DFT results

Calculations on α-AgSbS2 in C2/c (+1.5% uniaxial strain along [001]) with mBJ yield a directionally averaged hole effective mass (harmonic mean) of 1.170 m_e.
Calculations on tetragonal TaBiCa2O6 in I4/m, no. 87 with DFT (LDA) yield a directionally averaged hole effective mass (harmonic mean) of 0.465 m_e.
Calculations on InGa5N6 in Cm (-2% biaxial strain in the (001) plane) with DFT-PBE yield a directionally averaged hole effective mass (harmonic mean) of 0.393 m_e, an energy relative to the unstrained structure of 9.762 meV atom⁻¹ and a direction-averaged in-plane stress σip (positive for tension) of -6.328 GPa.
Calculations on alpha-quartz silicon(IV) oxide in P3121, no. 152 ((0001) biaxial strain, ε = -1.2%) with DFT-PBEsol (remark: doubtful) yield a directionally averaged hole effective mass (harmonic mean) of 3.313 m_e.